Calculated properties

With PBEsol, we obtain for a neutral Br vacancy (next to 4 Na) in Rb2Na3Br5 [C2/m] (30-atom cell, from the pure elements) a ΔEf of 3.98 eV.
With PBEsol, we obtain for neutral antisite La on the Pt sublattice (La_{Pt}) (4-fold site) in tetragonal IrLa2Pt3Si4 [P-4m2, #115] (40-atom cell, from the pure elements) a ΔEf of 3.45 eV.
Calculations on a neutral Ti vacancy (V_{Ti}) (12-fold site) in tetragonal Te4Ti5 [I4/m, #87] (27-atom cell, Ti-rich) with revTPSS (remark: doubtful: it includes the strain energy of another functional's geometry) yield a ΔEf of 2.18 eV.
With PBEsol, we obtain for neutral antisite Sb on the Ga sublattice (Sb_{Ga}) (site 3 of 5) in monoclinic Al3Ga5Sb8 [Cm, #8] (48-atom cell, from the pure elements) a ΔEf of 1.72 eV.
With WC, we obtain for a neutral La vacancy (V_{La}) (next to 2 As, 3 S and 1 Se) in monoclinic As2La6S3Se [C2/m, #12] (36-atom cell, from the pure elements) (remark: doubtful: it includes the strain energy of another functional's geometry) a ΔEf of 3.61 eV.
Calculations on neutral antisite Bi on the Mg sublattice (Bi_{Mg}) in rhombohedral BiMg3Rh3 [R-3m, #166] (28-atom cell, from the pure elements) with HSE06 (remark: doubtful: it includes the strain energy of another functional's geometry) yield a ΔEf of 1.85 eV.
Calculations on a neutral Sn vacancy (V_{Sn}) (next to 6 Se) in monoclinic SSe5Sn2Zr [Cm, #8] (27-atom cell, from the pure elements) with SG4 (remark: doubtful: it includes the strain energy of another functional's geometry) yield a ΔEf of 2.82 eV.
With r2SCAN, we obtain for a neutral S-on-Se antisite (site 4 of 4) in W3VS4Se4 [Cm] (24-atom cell, from the pure elements) (remark: doubtful: it includes the strain energy of another functional's geometry) a ΔEf of -0.49 eV.